Relaxed structures from a DFT study of these cases:
- tris(tert-butoxy)(hydroxy)silane adsorbed on a full inhibitor layer of (dimethylamino)trimethylsilane (bound by SiMe3(NMe2) + H* → SiC3H9* + C2H7N; 0.7 per nm²) on methylated amorphous SiO2 (a model of SiOCH), with 2.8 Si-CH3 and 1.4 OH per nm²
- the reaction OH* + Si(OH)(OtBu)3 → C12H27O4Si* + H2O (Si(OH)(OtBu)3 = tris(tert-butoxy)(hydroxy)silane) at a full inhibitor layer of (dimethylamino)trimethylsilane (bound by SiMe3(NMe2) + H* → SiC3H9* + C2H7N; 0.7 per nm²) on methylated amorphous SiO2 (a model of SiOCH), with 2.8 Si-CH3 and 1.4 OH per nm²
- the reaction O-H* + Si(OH)(OtBu)3 → O-Si(OH)(OtBu)2* + tBuOH (Si(OH)(OtBu)3 = tris(tert-butoxy)(hydroxy)silane) at a full inhibitor layer of (dimethylamino)trimethylsilane (bound by SiMe3(NMe2) + H* → SiC3H9* + C2H7N; 0.7 per nm²) on methylated amorphous SiO2 (a model of SiOCH), with 2.8 Si-CH3 and 1.4 OH per nm²
- the reaction O-[C3H9Si]* + Si(OH)(OtBu)3 → O-Si(OtBu)3* + [C3H9Si]OH (Si(OH)(OtBu)3 = tris(tert-butoxy)(hydroxy)silane) at a full inhibitor layer of (dimethylamino)trimethylsilane (bound by SiMe3(NMe2) + H* → SiC3H9* + C2H7N; 0.7 per nm²) on methylated amorphous SiO2 (a model of SiOCH), with 2.8 Si-CH3 and 1.4 OH per nm²

They can include metastable forms and reference structures, such as a clean host or a free molecule. Learned potentials proposed many of the starting structures, and made any amorphous part.

A slab (C19H56O60Si31), relaxed in r2SCAN+rVV10 with the first 34 atoms held:
166
Lattice="12.0481 0 0 -0.1842 12.0409 0 0 0 30" pbc="T T F"
H 6.495 8.504 6
H 1.397 2.37 6.221
H 5.891 4.253 6.189
H 11.44 11.547 6.235
O 0.269 11.591 6.618
O 0.771 2.226 6.933
O 8.161 3.645 7.092
H 10.633 4.226 7.212
Si 6.606 3.958 7.436
Si 6.571 8.685 7.449
Si 0.771 0.764 7.654
O 7.192 10.182 7.744
H 2.94 4.14 7.884
Si 9.444 3.98 8.027
O 5.941 2.668 8.148
O 7.549 7.546 8.092
O 5.076 8.57 8.086
O 2.237 0.405 8.21
O 6.488 5.182 8.481
O 9.145 0.083 8.704
O 11.695 0.874 8.784
O 9.067 5.368 8.81
O 3.884 10.753 8.875
O 9.703 2.679 8.951
Si 7.654 6.183 8.968
Si 7.948 10.878 9.001
Si 3.326 0.06 9.346
Si 10.2 1.178 9.301
Si 4.285 9.267 9.312
O 8.806 9.659 9.647
O 2.968 8.441 9.835
O 6.863 11.426 10.101
O 5.329 9.28 10.562
O 2.308 11.819 10.685
Si 3.01 4.3 9.332
O 2.998 5.893 9.474
O 4.471 1.165 9.664
Si 5.364 2.518 9.668
O 4.38 3.748 9.987
O 1.8 3.597 10.155
O 7.302 6.477 10.509
Si 2.848 7.026 10.586
O 6.533 2.638 10.807
O 10.323 1.08 10.903
Si 9.209 9.491 11.213
O 1.41 6.801 11.307
O 11.727 3.252 11.543
O 10.683 10.047 11.487
O 4.142 7.028 11.579
Si 1.296 3.316 11.671
O 9.032 7.977 11.713
Si 7.091 11.467 11.716
Si 10.465 2.325 11.928
O 9.04 3.151 11.867
Si 7.691 7.093 11.944
Si 4.982 8.391 11.916
Si 7.573 2.418 12.034
Si 2.013 0.299 12.133
O 7.921 0.852 12.052
O 8.18 10.358 12.098
O 1.975 1.932 12.22
O 0.328 11.835 12.354
O 6.422 7.96 12.518
O 1.676 4.575 12.651
Si 1.151 6.124 12.767
Si 11.438 10.611 12.798
O 5.869 11.26 12.758
O 3.985 9.24 12.867
O 8.052 5.944 12.988
O 0.278 9.354 13.289
O 2.76 11.62 13.254
O 10.757 1.808 13.414
O 11.689 6.134 13.369
O 7.061 2.761 13.535
H 9.258 3.875 13.699
O 1.926 7.167 13.762
Si 3.355 10.272 13.941
O 10.421 11.24 13.911
Si 1.128 8.476 14.357
Si 5.977 11.252 14.421
Si 10.307 0.703 14.509
Si 8.498 5.733 14.544
O 9.222 4.263 14.583
H 8.273 10.357 14.701
O 8.742 0.979 14.788
O 6.194 0.739 14.937
Si 7.369 1.862 14.901
Si 11.281 6.485 14.948
H 7.033 9.115 14.877
O 2.262 9.508 14.878
O 9.683 6.786 14.98
O 4.534 10.689 14.956
C 7.281 10.155 15.098
H 6.233 5.244 15.195
O 0.04 7.864 15.388
H 2.21 0.664 15.527
H 6.618 6.933 15.519
C 7.005 5.914 15.58
O 11.13 0.932 15.849
H 11.432 4.175 15.777
H 1.747 2.326 15.892
H 0.879 5.092 16.088
C 11.834 5.142 16.08
H 4.718 9.203 16.181
H 7.305 10.267 16.186
C 1.853 1.324 16.321
C 7.292 2.76 16.498
H 6.341 3.278 16.63
H 8.108 3.465 16.628
H 7.162 5.707 16.636
O 4.826 8.392 16.696
H 0.444 10.357 16.737
Si 0.226 0.751 17.021
H 2.634 1.368 17.083
H 11.507 5.351 17.102
H 7.364 1.998 17.277
H 4.626 5.92 17.339
H 2.586 7.417 17.454
C 0.038 11.001 17.52
H 3.396 10.96 17.507
H 5.53 0.473 17.615
H 9.219 9.067 17.632
H 9.183 6.595 17.689
H 11.061 10.678 17.714
H 11.725 2.885 18.146
O 6.946 7.847 18.096
Si 5.485 8.551 18.178
H 3.844 4.675 18.322
C 11.76 1.835 18.446
C 4.439 5.59 18.362
H 1.745 6.156 18.375
H 0.621 10.821 18.425
C 2.39 7.033 18.456
O 5.718 10.105 18.597
C 3.407 10.897 18.597
C 5.553 0.394 18.704
C 8.862 6.612 18.732
C 8.901 9.109 18.676
H 10.768 1.558 18.813
H 5.396 5.36 18.835
H 8.319 10.019 18.831
H 8.254 5.727 18.929
H 3 9.931 18.898
H 6.586 0.501 19.042
H 1.857 7.797 19.027
C 8.062 7.88 19.004
H 2.755 11.681 18.989
H 4.964 1.213 19.124
C 4.815 11.088 19.142
C 3.696 6.664 19.152
H 0.412 1.749 19.282
O 4.511 7.849 19.279
H 9.791 9.145 19.308
H 9.747 6.574 19.371
C 7.582 7.908 20.45
H 2.789 5.316 20.579
C 3.434 6.196 20.576
H 6.95 7.044 20.66
H 7.005 8.813 20.652
C 4.832 10.952 20.66
H 4.49 9.957 20.95
H 5.845 11.1 21.039
H 4.373 5.945 21.071
H 2.945 6.988 21.146
H 8.437 7.888 21.129
H 4.18 11.697 21.12

A slab (C19H56O60Si31), relaxed in r2SCAN+rVV10 with the first 34 atoms held:
166
Lattice="12.0481 0 0 -0.1842 12.0409 0 0 0 30" pbc="T T F"
H 6.495 8.504 6
H 1.397 2.37 6.221
H 5.891 4.253 6.189
H 11.44 11.547 6.235
O 0.269 11.591 6.618
O 0.771 2.226 6.933
O 8.161 3.645 7.092
H 10.633 4.226 7.212
Si 6.606 3.958 7.436
Si 6.571 8.685 7.449
Si 0.771 0.764 7.654
O 7.192 10.182 7.744
H 2.94 4.14 7.884
Si 9.444 3.98 8.027
O 5.941 2.668 8.148
O 7.549 7.546 8.092
O 5.076 8.57 8.086
O 2.237 0.405 8.21
O 6.488 5.182 8.481
O 9.145 0.083 8.704
O 11.695 0.874 8.784
O 9.067 5.368 8.81
O 3.884 10.753 8.875
O 9.703 2.679 8.951
Si 7.654 6.183 8.968
Si 7.948 10.878 9.001
Si 3.326 0.06 9.346
Si 10.2 1.178 9.301
Si 4.285 9.267 9.312
O 8.806 9.659 9.647
O 2.968 8.441 9.835
O 6.863 11.426 10.101
O 5.329 9.28 10.562
O 2.308 11.819 10.685
Si 3.01 4.3 9.333
O 2.996 5.894 9.475
O 4.47 1.166 9.663
Si 5.363 2.518 9.666
O 4.382 3.75 9.987
O 1.804 3.596 10.16
O 7.303 6.478 10.508
Si 2.846 7.026 10.587
O 6.536 2.631 10.798
O 10.322 1.081 10.904
Si 9.21 9.494 11.212
O 1.407 6.801 11.307
O 11.73 3.247 11.544
O 10.683 10.053 11.493
O 4.141 7.028 11.579
Si 1.3 3.313 11.675
O 9.036 7.979 11.71
Si 7.091 11.469 11.713
Si 10.461 2.33 11.926
O 9.038 3.155 11.856
Si 7.699 7.091 11.941
Si 4.986 8.389 11.917
Si 7.574 2.42 12.027
Si 2.017 0.296 12.137
O 7.92 0.852 12.065
O 8.178 10.358 12.094
O 1.983 1.931 12.224
O 0.325 11.847 12.358
O 6.426 7.952 12.517
O 1.669 4.578 12.654
O 5.86 11.258 12.742
Si 1.141 6.126 12.766
Si 11.427 10.63 12.805
O 3.991 9.232 12.875
O 8.078 5.937 12.974
O 0.267 9.379 13.315
O 2.756 11.606 13.26
O 10.74 1.83 13.422
O 11.679 6.133 13.372
O 7.051 2.776 13.52
H 9.261 3.863 13.758
O 1.911 7.175 13.76
O 10.396 11.267 13.901
Si 3.363 10.263 13.953
Si 1.119 8.484 14.363
Si 5.981 11.257 14.404
Si 10.293 0.726 14.519
Si 8.476 5.741 14.545
O 9.172 4.259 14.634
H 8.295 10.419 14.619
O 8.737 1.032 14.832
O 6.188 0.746 14.911
Si 7.342 1.89 14.896
H 7.095 9.149 14.85
O 2.27 9.496 14.892
Si 11.27 6.485 14.951
O 9.672 6.781 14.989
O 4.548 10.688 14.958
H 6.166 5.349 15.067
C 7.327 10.195 15.056
H 6.613 7.012 15.445
O 0.031 7.864 15.392
C 6.943 5.974 15.515
H 2.137 0.467 15.715
O 11.146 0.929 15.843
H 11.44 4.174 15.783
H 0.87 5.108 16.112
C 11.826 5.146 16.088
H 7.393 10.309 16.142
H 1.906 2.128 16.258
H 4.894 9.368 16.439
C 7.152 2.816 16.467
H 6.244 3.42 16.459
C 1.834 1.081 16.566
H 7.021 5.75 16.574
H 8.001 3.456 16.694
O 5.262 8.568 16.832
H 0.123 10.237 16.851
Si 0.107 0.662 17.117
H 11.481 5.353 17.105
H 7.047 2.077 17.262
H 2.563 0.915 17.363
H 5.278 11.864 17.369
H 4.387 6.256 17.57
H 9.5 8.125 17.619
H 2.789 8.212 17.569
C 11.822 10.92 17.629
H 8.962 5.697 17.814
H 10.782 10.665 17.847
H 7.871 0.179 18.137
H 11.632 2.836 18.17
O 7.057 7.455 18.278
Si 5.89 8.581 18.334
C 4.975 11.743 18.411
C 11.59 1.791 18.486
H 1.629 7.301 18.549
H 0.36 10.719 18.53
H 4.135 11.043 18.454
H 3.292 5.304 18.582
C 4.104 6.034 18.601
C 2.497 7.964 18.59
C 9.297 8.233 18.687
H 4.811 0.671 18.775
H 10.558 1.57 18.771
O 6.599 9.979 18.754
C 8.668 5.82 18.858
H 8.974 9.257 18.877
H 7.862 5.117 19.077
H 4.96 5.586 19.108
C 8.211 7.251 19.113
H 2.204 8.882 19.103
C 7.518 0.127 19.169
H 10.221 8.048 19.239
C 3.651 7.297 19.33
C 6.131 11.238 19.265
H 0.164 1.685 19.378
O 4.736 8.247 19.435
H 7.266 1.133 19.509
H 9.525 5.575 19.488
H 8.149 11.786 19.788
C 7.84 7.434 20.58
C 5.7 11.067 20.717
H 2.427 6.269 20.787
C 3.261 6.972 20.764
H 7.486 8.449 20.764
H 4.875 10.359 20.789
H 7.048 6.737 20.862
H 5.385 12.026 21.133
H 8.708 7.252 21.216
H 4.107 6.528 21.293
H 2.967 7.883 21.288
H 6.532 10.691 21.315

A slab (C19H56O60Si31), relaxed in r2SCAN+rVV10 with the first 34 atoms held:
166
Lattice="12.0481 0 0 -0.1842 12.0409 0 0 0 30" pbc="T T F"
H 6.495 8.504 6
H 1.397 2.37 6.221
H 5.891 4.253 6.189
H 11.44 11.547 6.235
O 0.269 11.591 6.618
O 0.771 2.226 6.933
O 8.161 3.645 7.092
H 10.633 4.226 7.212
Si 6.606 3.958 7.436
Si 6.571 8.685 7.449
Si 0.771 0.764 7.654
O 7.192 10.182 7.744
H 2.94 4.14 7.884
Si 9.444 3.98 8.027
O 5.941 2.668 8.148
O 7.549 7.546 8.092
O 5.076 8.57 8.086
O 2.237 0.405 8.21
O 6.488 5.182 8.481
O 9.145 0.083 8.704
O 11.695 0.874 8.784
O 9.067 5.368 8.81
O 3.884 10.753 8.875
O 9.703 2.679 8.951
Si 7.654 6.183 8.968
Si 7.948 10.878 9.001
Si 3.326 0.06 9.346
Si 10.2 1.178 9.301
Si 4.285 9.267 9.312
O 8.806 9.659 9.647
O 2.968 8.441 9.835
O 6.863 11.426 10.101
O 5.329 9.28 10.562
O 2.308 11.819 10.685
Si 3.012 4.3 9.331
O 2.999 5.894 9.474
O 4.471 1.165 9.663
Si 5.365 2.516 9.669
O 4.383 3.749 9.988
O 1.801 3.596 10.151
O 7.302 6.473 10.511
Si 2.847 7.026 10.586
O 6.531 2.625 10.812
O 10.324 1.084 10.903
Si 9.209 9.485 11.211
O 1.407 6.805 11.303
O 11.724 3.261 11.536
O 10.685 10.039 11.481
O 4.139 7.029 11.581
Si 1.295 3.319 11.667
O 9.033 7.969 11.711
Si 7.094 11.463 11.716
Si 10.462 2.335 11.92
O 9.035 3.154 11.859
Si 7.688 7.09 11.946
Si 4.979 8.393 11.916
Si 7.575 2.411 12.037
Si 2.01 0.3 12.133
O 7.928 0.845 12.065
O 8.179 10.349 12.097
O 1.967 1.932 12.215
O 0.326 11.83 12.352
O 6.419 7.96 12.518
O 1.678 4.578 12.644
Si 1.152 6.126 12.763
Si 11.431 10.61 12.795
O 5.871 11.255 12.757
O 3.979 9.245 12.861
O 8.042 5.945 12.998
O 0.262 9.354 13.304
O 2.759 11.627 13.258
O 10.751 1.823 13.408
O 11.691 6.127 13.367
O 7.07 2.754 13.54
H 9.248 3.876 13.718
O 1.924 7.174 13.754
Si 3.352 10.277 13.938
O 10.395 11.246 13.887
Si 1.125 8.477 14.362
Si 5.982 11.243 14.42
Si 10.323 0.711 14.501
O 9.2 4.263 14.601
Si 8.495 5.743 14.554
H 8.283 10.369 14.725
O 8.771 1.003 14.844
H 7.055 9.108 14.844
O 6.216 0.727 14.939
Si 7.377 1.865 14.914
Si 11.287 6.474 14.948
O 2.263 9.508 14.875
O 9.692 6.789 14.973
O 4.537 10.687 14.952
C 7.285 10.145 15.097
H 6.218 5.321 15.243
O 0.047 7.851 15.395
C 7.024 5.958 15.616
H 6.673 6.991 15.579
O 11.247 0.914 15.786
H 11.426 4.16 15.764
H 0.872 5.069 16.087
C 11.828 5.124 16.076
H 4.692 9.19 16.17
H 7.282 10.23 16.188
C 7.242 2.78 16.498
H 6.302 3.33 16.568
H 8.07 3.463 16.662
H 7.2 5.732 16.665
O 4.784 8.391 16.707
H 0.808 10.647 16.846
H 11.176 10.117 16.935
H 11.498 5.329 17.098
H 7.245 2.028 17.291
H 3.329 10.964 17.339
Si 11.549 0.508 17.36
H 1.749 1.541 17.359
H 4.667 5.917 17.361
C -0.129 10.774 17.395
H 2.557 7.303 17.473
H 5.398 0.512 17.613
H 9.238 6.93 17.692
H 0.509 2.707 17.836
H 9.047 9.418 17.81
H 9.16 0.164 17.915
C 0.835 1.669 17.945
O 6.909 7.949 18.139
Si 5.416 8.588 18.196
C 9.977 0.762 18.328
H 9.672 1.812 18.298
H 3.956 4.639 18.358
C 4.504 5.584 18.388
H 1.779 6.015 18.413
H 0.039 10.419 18.415
C 3.248 10.87 18.425
C 2.384 6.922 18.48
O 5.575 10.153 18.609
C 5.329 0.431 18.7
C 8.919 6.857 18.734
H 2.862 9.878 18.663
H 2.528 11.611 18.777
H 5.474 5.408 18.857
H 8.396 5.908 18.876
C 8.725 9.349 18.851
H 1.082 1.503 18.997
H 1.82 7.668 19.045
H 6.325 0.571 19.127
H 4.678 1.228 19.066
C 8.002 8.026 19.073
H 8.058 10.184 19.069
C 4.6 11.105 19.086
C 3.709 6.623 19.174
O 4.458 7.852 19.289
H 10.098 0.476 19.376
H 9.804 6.865 19.373
H 9.608 9.421 19.49
C 7.494 7.914 20.506
H 2.883 5.236 20.616
C 3.477 6.152 20.603
H 6.946 6.981 20.647
C 4.501 10.958 20.599
H 6.826 8.744 20.747
H 4.156 9.956 20.857
H 3.803 11.69 21.012
H 4.431 5.957 21.096
H 5.48 11.119 21.055
H 2.948 6.921 21.169
H 8.333 7.935 21.205

A slab (C7H28O56Si30), relaxed in r2SCAN+rVV10 with the first 34 atoms held:
121
Lattice="12.0481 0 0 -0.1842 12.0409 0 0 0 27.5" pbc="T T F"
H 6.495 8.504 6
H 1.397 2.37 6.221
H 5.891 4.253 6.189
H 11.44 11.547 6.235
O 0.269 11.591 6.618
O 0.771 2.226 6.933
O 8.161 3.645 7.092
H 10.633 4.226 7.212
Si 6.606 3.958 7.436
Si 6.571 8.685 7.449
Si 0.771 0.764 7.654
O 7.192 10.182 7.743
H 2.94 4.14 7.884
Si 9.444 3.98 8.027
O 5.941 2.668 8.148
O 7.549 7.546 8.092
O 5.076 8.57 8.086
O 2.237 0.405 8.21
O 6.488 5.182 8.481
O 9.145 0.083 8.704
O 11.695 0.874 8.784
O 9.067 5.368 8.81
O 3.884 10.753 8.875
O 9.703 2.679 8.951
Si 7.654 6.183 8.968
Si 7.948 10.878 9
Si 3.326 0.06 9.347
Si 10.2 1.178 9.301
Si 4.285 9.267 9.312
O 8.806 9.659 9.647
O 2.968 8.441 9.835
O 6.863 11.426 10.101
O 5.329 9.28 10.562
O 2.308 11.819 10.685
Si 3.017 4.298 9.33
O 3.013 5.893 9.468
O 4.472 1.164 9.661
Si 5.367 2.514 9.669
O 4.386 3.746 9.989
O 1.804 3.596 10.148
O 7.306 6.462 10.517
Si 2.848 7.023 10.579
O 6.535 2.622 10.81
O 10.325 1.089 10.903
Si 9.202 9.481 11.213
O 1.404 6.792 11.286
O 11.726 3.266 11.533
O 10.678 10.029 11.484
O 4.133 7.032 11.583
Si 1.298 3.315 11.663
O 9.02 7.967 11.718
Si 7.093 11.468 11.715
Si 10.465 2.34 11.92
O 9.037 3.16 11.862
Si 4.968 8.4 11.917
Si 7.579 2.411 12.036
Si 7.675 7.091 11.951
Si 2.003 0.294 12.133
O 7.938 0.846 12.064
O 8.172 10.347 12.096
O 1.963 1.928 12.212
O 0.314 11.83 12.336
O 6.409 7.964 12.516
O 1.688 4.575 12.639
Si 1.157 6.121 12.749
O 5.863 11.27 12.744
Si 11.426 10.611 12.792
O 3.978 9.249 12.868
O 8.004 5.965 13.036
O 0.257 9.358 13.308
O 2.735 11.616 13.261
O 10.756 1.832 13.41
O 11.698 6.12 13.356
O 7.076 2.756 13.539
O 1.928 7.175 13.734
H 9.214 3.885 13.754
O 10.39 11.253 13.881
Si 3.354 10.28 13.956
Si 1.131 8.476 14.352
Si 5.964 11.248 14.409
Si 10.33 0.717 14.5
O 9.16 4.278 14.635
Si 8.5 5.774 14.577
H 7.071 9.117 14.693
H 8.278 10.395 14.731
O 6.23 0.726 14.934
O 8.782 1.021 14.852
Si 7.38 1.867 14.912
Si 11.304 6.467 14.937
O 2.265 9.496 14.88
O 4.53 10.715 14.949
O 9.715 6.803 14.96
C 7.272 10.128 15.047
H 6.23 5.476 15.444
O 0.068 7.835 15.39
H 11.436 4.143 15.736
C 7.102 6.066 15.729
H 6.82 7.12 15.689
O 11.256 0.906 15.786
H 0.876 5.049 16.076
C 11.833 5.106 16.057
H 7.23 10.124 16.14
C 7.212 2.783 16.492
H 6.292 3.368 16.513
H 8.055 3.435 16.7
H 7.361 5.833 16.762
H 0.792 10.599 16.828
H 11.159 10.075 16.911
H 11.497 5.3 17.078
H 7.142 2.035 17.284
Si 11.545 0.465 17.354
H 1.743 1.482 17.376
C -0.146 10.729 17.373
H 9.164 0.073 17.906
H 0.527 2.638 17.926
C 0.837 1.592 17.977
C 9.965 0.694 18.316
H 9.632 1.734 18.279
H 0.017 10.373 18.394
H 1.096 1.367 19.015
H 10.094 0.42 19.365

A slab (C7H28O56Si30), relaxed in r2SCAN+rVV10 with the first 34 atoms held:
121
Lattice="12.0481 0 0 -0.1842 12.0409 0 0 0 27.5" pbc="T T F"
H 6.495 8.504 6
H 1.397 2.37 6.221
H 5.891 4.253 6.189
H 11.44 11.547 6.235
O 0.269 11.591 6.618
O 0.771 2.226 6.933
O 8.161 3.645 7.092
H 10.633 4.226 7.212
Si 6.606 3.958 7.436
Si 6.571 8.685 7.449
Si 0.771 0.764 7.654
O 7.192 10.182 7.743
H 2.94 4.14 7.884
Si 9.444 3.98 8.027
O 5.941 2.668 8.148
O 7.549 7.546 8.092
O 5.076 8.57 8.086
O 2.237 0.405 8.21
O 6.488 5.182 8.481
O 9.145 0.083 8.704
O 11.695 0.874 8.784
O 9.067 5.368 8.81
O 3.884 10.753 8.875
O 9.703 2.679 8.951
Si 7.654 6.183 8.968
Si 7.948 10.878 9
Si 3.326 0.06 9.347
Si 10.2 1.178 9.301
Si 4.285 9.267 9.312
O 8.806 9.659 9.647
O 2.968 8.441 9.835
O 6.863 11.426 10.101
O 5.329 9.28 10.562
O 2.308 11.819 10.685
Si 3.016 4.298 9.331
O 3.013 5.894 9.466
O 4.473 1.164 9.663
Si 5.368 2.515 9.67
O 4.384 3.745 9.99
O 1.803 3.603 10.155
O 7.304 6.466 10.515
Si 2.85 7.023 10.579
O 6.539 2.631 10.808
O 10.325 1.086 10.904
Si 9.201 9.484 11.214
O 1.409 6.787 11.29
O 11.729 3.256 11.545
O 10.677 10.037 11.481
O 4.136 7.031 11.581
Si 1.3 3.315 11.67
O 9.021 7.97 11.719
Si 7.09 11.468 11.715
Si 10.471 2.326 11.936
O 9.045 3.152 11.881
Si 7.676 7.093 11.949
Si 4.971 8.399 11.916
Si 7.578 2.413 12.038
Si 2.006 0.296 12.131
O 7.931 0.848 12.057
O 8.172 10.351 12.098
O 1.973 1.93 12.215
O 0.316 11.838 12.337
O 6.41 7.965 12.517
O 1.682 4.572 12.652
O 5.861 11.272 12.746
Si 1.155 6.12 12.754
Si 11.433 10.611 12.787
O 3.979 9.246 12.867
O 8.001 5.96 13.028
O 0.279 9.358 13.277
O 2.739 11.614 13.256
O 10.774 1.811 13.424
O 11.694 6.131 13.356
O 7.066 2.759 13.538
H 9.213 3.89 13.736
O 1.928 7.169 13.743
O 10.411 11.24 13.894
Si 3.357 10.278 13.953
Si 1.133 8.48 14.339
Si 5.961 11.251 14.413
Si 10.321 0.699 14.514
O 9.179 4.284 14.618
Si 8.499 5.772 14.568
H 7.074 9.123 14.671
O 8.763 0.999 14.806
H 8.274 10.404 14.757
O 6.215 0.731 14.937
Si 7.376 1.861 14.904
Si 11.291 6.496 14.931
O 9.7 6.818 14.95
O 2.265 9.498 14.875
O 4.526 10.716 14.951
C 7.265 10.128 15.05
H 2.232 1.028 15.252
H 6.241 5.42 15.438
O 0.054 7.866 15.376
H 1.534 2.631 15.489
C 7.093 6.041 15.717
H 6.779 7.085 15.66
H 11.393 4.194 15.78
O 11.145 0.873 15.861
C 1.822 1.709 16.001
H 0.859 5.077 16.08
C 11.817 5.154 16.072
H 7.207 10.1 16.141
C 7.258 2.761 16.497
H 6.326 3.322 16.572
H 2.634 1.951 16.692
H 8.096 3.428 16.674
H 0.845 10.621 16.651
H 7.356 5.83 16.754
Si 0.378 0.955 16.901
H 11.498 5.381 17.092
H 7.246 1.999 17.281
C 0.581 11.275 17.483
H 11.682 3.037 18.025
H 11.777 10.833 18.003
H 1.43 11.279 18.172
C 11.893 2.013 18.336
H 10.99 1.608 18.799
H 0.623 2.049 19.102

A slab (C19H56O60Si31), relaxed in r2SCAN+rVV10 with the first 34 atoms held:
166
Lattice="12.0481 0 0 -0.1842 12.0409 0 0 0 30" pbc="T T F"
H 6.495 8.504 6
H 1.397 2.37 6.221
H 5.891 4.253 6.189
H 11.44 11.547 6.235
O 0.269 11.591 6.618
O 0.771 2.226 6.933
O 8.161 3.645 7.092
H 10.633 4.226 7.212
Si 6.606 3.958 7.436
Si 6.571 8.685 7.449
Si 0.771 0.764 7.654
O 7.192 10.182 7.744
H 2.94 4.14 7.884
Si 9.444 3.98 8.027
O 5.941 2.668 8.148
O 7.549 7.546 8.092
O 5.076 8.57 8.086
O 2.237 0.405 8.21
O 6.488 5.182 8.481
O 9.145 0.083 8.704
O 11.695 0.874 8.784
O 9.067 5.368 8.81
O 3.884 10.753 8.875
O 9.703 2.679 8.951
Si 7.654 6.183 8.968
Si 7.948 10.878 9.001
Si 3.326 0.06 9.346
Si 10.2 1.178 9.301
Si 4.285 9.267 9.312
O 8.806 9.659 9.647
O 2.968 8.441 9.835
O 6.863 11.426 10.101
O 5.329 9.28 10.562
O 2.308 11.819 10.685
Si 3.03 4.288 9.322
O 3.062 5.883 9.46
O 4.475 1.159 9.664
Si 5.37 2.51 9.662
O 4.386 3.735 9.999
O 1.814 3.561 10.112
O 7.312 6.359 10.555
Si 2.861 7.017 10.558
O 6.55 2.65 10.769
O 10.381 1.107 10.898
O 1.395 6.757 11.209
Si 9.177 9.467 11.21
O 11.762 3.294 11.547
O 10.66 9.965 11.534
Si 1.328 3.29 11.634
O 4.11 7.058 11.605
O 8.99 7.932 11.618
O 9.079 3.214 11.716
Si 7.11 11.514 11.728
Si 10.475 2.385 11.896
Si 7.65 2.461 11.944
Si 4.977 8.41 11.93
O 7.998 0.891 11.95
Si 7.676 7.051 11.97
Si 1.96 0.262 12.119
O 8.15 10.345 12.098
O 1.949 1.896 12.211
O 0.276 11.785 12.295
O 6.415 7.952 12.498
O 1.801 4.549 12.578
Si 1.196 6.069 12.664
Si 11.413 10.576 12.823
O 5.933 11.411 12.848
O 4.066 9.288 12.933
O 8.058 6.119 13.24
O 11.745 5.985 13.275
O 2.638 11.552 13.256
O 10.713 1.867 13.399
O 7.159 2.828 13.434
O 0.219 9.329 13.409
O 1.945 7.142 13.642
H 10.121 8.347 13.807
O 10.412 11.257 13.91
H 8.569 9.145 13.995
Si 3.321 10.274 13.985
H 5.113 3.962 14.317
Si 10.246 0.725 14.444
Si 1.123 8.369 14.359
C 9.246 8.435 14.449
Si 5.869 11.48 14.515
O 8.657 0.892 14.64
H 2.867 2.964 14.624
Si 8.607 6.73 14.671
Si 7.423 1.996 14.832
Si 11.511 6.078 14.918
O 2.275 9.391 14.884
O 6.162 0.976 15.024
H 3.326 5.447 15.041
O 4.403 10.93 14.967
O 5.39 3.739 15.213
O 9.926 5.907 15.174
H 6.776 9.341 15.276
O 0.105 7.564 15.359
H 9.589 8.825 15.407
H 8.049 10.598 15.353
H 1.291 4.535 15.468
C 6.993 10.391 15.477
H 3.704 1.757 15.614
C 3.233 2.742 15.631
H 11.757 3.773 15.619
O 11.054 1.002 15.803
C 0.271 4.693 15.803
O 7.466 6.592 15.813
H 9.043 3.317 16.011
C 3.696 5.207 16.041
C 4.246 3.788 16.083
C 8.015 3.017 16.237
H 2.372 2.712 16.302
H 4.485 5.917 16.286
H 7.428 3.905 16.442
H 6.704 10.592 16.515
H 0.948 10.848 16.58
H 2.874 5.341 16.748
H 1.84 0.397 16.849
H 0.29 4.875 16.88
H 8.054 2.388 17.131
H 10.101 10.321 17.087
H 3.184 8.033 17.219
H 4.007 9.595 17.213
C 0.92 11.726 17.229
Si 11.451 0.43 17.3
Si 7.267 7.111 17.348
H 8.231 9.133 17.296
O 5.739 7.644 17.39
H 5.23 2.458 17.467
C 4.775 3.451 17.47
H 9.766 4.77 17.711
O 8.365 8.273 17.703
H 8.994 11.566 17.701
H 5.519 4.181 17.792
C 3.708 8.757 17.844
C 10.013 11.173 17.768
H 10.142 6.448 18.145
H 0.071 2.643 18.17
H 3.954 3.452 18.191
H 1.25 11.406 18.222
O 7.478 5.917 18.416
C 11.4 1.876 18.469
H 10.41 2.339 18.484
C 9.863 5.47 18.542
C 4.922 8.108 18.49
H 3.019 9.121 18.608
H 3.958 6.193 18.741
H 6.014 9.965 18.707
H 10.162 10.792 18.781
H 8.056 3.473 19.078
H 10.662 5.121 19.2
C 8.552 5.558 19.313
C 4.505 6.917 19.345
C 5.691 9.125 19.325
H 11.643 1.569 19.489
H 5.376 6.42 19.771
H 6.573 8.676 19.785
C 8.163 4.201 19.882
H 8.899 7.572 20.022
H 5.05 9.514 20.118
H 3.856 7.252 20.157
H 7.21 4.273 20.409
C 8.644 6.593 20.428
H 8.923 3.846 20.58
H 7.692 6.664 20.958
H 9.414 6.302 21.145
